Computed values

At the r2SCAN+rVV10 level, an O atom (in CH3O3Zn; bonded to O and Zn; accepting an H bond from O) of the adsorbed product of the step O-ZnMe* + O3 → O-Zn(OOOMe)* (earlier: ZnMe2 binds at O-H and loses Me as CH4) on α-cristobalite SiO2(101) with 4.9 single silanols per nm² (coverage 0.61 per nm²) (remark: the product may have lower forms) shows a bond length O-O of 1.43 Å, a bond length O-Zn of 1.90 Å, a hydrogen-bond length from H to its acceptor (accepted from O) of 1.67 Å and a height above the adsorbate-free surface's top heavy atom of 1.3 Å.
According to r2SCAN+rVV10, a surface O atom (bonded to O and 4 La; 2.2 Å below the adsorbate-free surface's top heavy atom) beside reacted F2 (split into 2 × F (on La)) on bare hexagonal La2O3(0001) (coverage 0.83 per nm²) (remark: other products may be lower) has a bond length O-O of 1.48 Å, a shortest bond length O-La of 2.61 Å and a longest bond length O-La of 2.86 Å.